Simulation summary

| crystal | case | functional | remark | result |
|---|---|---|---|---|
| vacuum-separated Hf$_{0.5}$Zr$_{0.5}$O$_2$ (011) slab containing 8 cation planes and constructed from the non-centrosymmetric orthorhombic structure (space group Pca2_1) | polar axis c, Hf and Zr in alternate planes, at +1.5% biaxial strain, bare | r2SCAN+rVV10 | not checked against measurements; it may have no barrier to the lower form; only metastable | average bond length in cation layer 7 from the positive polar surface 2.135 Å; average bond length in cation layer 8 from the positive polar surface 2.087 Å |
| a free-standing (11-20) film of 8 cation layers cut from hexagonal (P-3m1) La2O3 | indexed on a 3.9 × 3.9 × 6.1 Å cell, with 4 H2O taken up on each face per 41 Å² cell | r2SCAN+rVV10 | not checked against measurements; some molecules are loosely bound and turn easily; sensitive to the arrangement of H | mean bond length in cation plane 7 from the higher-E$_{vac}$ surface 2.439 Å; mean bond length in cation plane 8 from the higher-E$_{vac}$ surface 2.452 Å |